{"formula": "elemental silicon", "case": "hydrogen interstitial neighboring an oxygen interstitial, charge -1, atom: Si with 1 H at 1.63 Å, 1 O at 1.68 Å and 3 Si at 2.33 Å, 1.6 Å from the defect", "xc": "HSE06 ΔSCF on r²SCAN geometries", "remark": "such values missed their lab check; one k-point can split like atoms by about 0.3 eV; the frozen core may make Si's shifts 10 to 20% too large; it gave Si-H's shift the wrong sign", "core-level Si 2p binding-energy shift (relative to the perfect crystal) [eV]": -0.39}
{"formula": "amorphous HfO2 surface with an OH density of 6.7 nm⁻²", "case": "reaction [C4H9S]* + HfCl4 → Cl* + [C4H9S]HfCl3 at a full inhibitor layer of butanethiol (bound by BuSH + OH* → C4H9S* + H2O; 3.3 per nm²), 10 Pa gas pressure, 1.19 nm² cell", "xc": "transition-state theory on HSE06-D3(BJ)//r²SCAN+rVV10", "remark": "not checked against measurements; from a constrained structure, not a true saddle; one patch of a glass that a learned potential made; the products lie above the transition state; with estimated vibrations", "log10 of the rate constant of the reaction from the adsorbed state in s⁻¹ (250 °C)": 1.7}
{"formula": "gas-phase dissociation BF3(SMe2) → BF2(SMe2) + F", "xc": "B2GP-PLYP-D3(BJ)//ωB97X-D3(BJ)", "remark": "not checked against measurements", "bond dissociation energy at 0 K [eV]": 7.15}
{"formula": "metal-insulator-metal stack (amorphous ZrO2, TiN(001) electrodes)", "case": "O atom (bonded to 3 Zr at 2.06 to 2.21 Å; 4.3 Å into the amorphous ZrO2 from the electrode's outer plane) in a stack", "xc": "LAK ΔSCF on r²SCAN geometries", "remark": "atoms' shifts narrowly missed their lab check; one small model of the interface; the stack has a lower, rebuilt form; the oxide's binding energies are probably too high", "core-level O 1s binding energy (from the Fermi level, calibrated to one measured line) [eV]": 530.97}